At the TASK level, a 2D form of rhombohedral SbSeCl (space group R-3m) (5 layers) (remark: doubtful) shows a VBM depth below vacuum of 6.46 eV.